Ca2SeTe (R3m) was studied in rSCAN, where its ΔE relative to R3̄m equals 84.59 meV per atom.
Within RPA@r²SCAN, calcium magnesium sulfide (CaMgS₂) (No. 123) (remark: doubtful: it includes the strain energy of another functional's geometry) is found to have a ΔE relative to R3̄m of 55.58 meV per atom.
yttrium carbide (Y₂C) (No. 164) was studied in RPA@r²SCAN, where its ΔE relative to R3̄m equals 36.70 meV per atom.
Sb₂S₂Te (No. 12) was studied in LDA (remark: doubtful: it includes the strain energy of another functional's geometry), where its ΔE relative to R3̄m equals 7.89 meV per atom.
SiP (No. 160) was studied in rev-vdW-DF2, where its ΔE relative to R3̄m equals -1.95 meV per atom.
Within MS-B86bl, indium sulfide (InS) (No. 216) (remark: doubtful: it includes the strain energy of another functional's geometry) is found to have a ΔE relative to R3̄m of 340.1 meV per atom.
Within HSE06, BSe (No. 186) (remark: doubtful: it includes the strain energy of another functional's geometry) is found to have a ΔE relative to R3̄m of 991.0 meV per atom.
1T-ZrSe₂ was studied in LDA (remark: doubtful: it includes the strain energy of another functional's geometry), where its ΔE relative to R3̄m equals -15.18 meV per atom.
Within r²SCAN, Ba2STe (P4/mmm) is found to have a ΔE relative to R3̄m of 59.44 meV per atom.
Within LDA, MgCdO2 (R3m) (remark: doubtful: it includes the strain energy of another functional's geometry) is found to have a ΔE relative to R3̄m of 99.34 meV per atom.
Within PET-OMAD-S (machine-learned potential), ordered SrSe₀.₅Te₀.₅ (No. 160) is found to have a ΔE relative to R3̄m of 65.98 meV per atom.
Ba2SeTe (R3m) was studied in MS0, where its ΔE relative to R3̄m equals 86.90 meV per atom.